Computed values

## ordered Ga0.25Al0.75N (space group Cm), P3m1 atomic arrangement
r²SCAN results
energy per atom referenced to the Pm-ordered phase with 38% unlike pairs: 1.941 meV atom⁻¹

## ordered Ga0.75Al0.25N (space group Pm), Pm site ordering, fraction of unlike pairs = 33%
LDA results
remark: doubtful: it includes the strain energy of another functional's geometry
energy per atom referenced to the Pm-ordered phase with 38% unlike pairs: 0.205 meV atom⁻¹